Calculations on tetragonal Ce4Cu4O4Te3S [I4mm, No. 107] with SOGGA (remark: doubtful: it includes the strain energy of another functional's geometry) yield a mixing energy relative to CeCuOTe and CeCuOS in the P4/nmm structure of 9.187 meV/atom.